Calculated properties

RuNiGe2 (100) (No. 31), film 9.4 angstroms in thickness by PBE → surface energy 1.56 J/m2
B2 CoSi (110), film 9.7 angstroms in thickness by LDA (remark: doubtful: it includes the strain energy of another functional's geometry) → surface energy 1.27 J/m2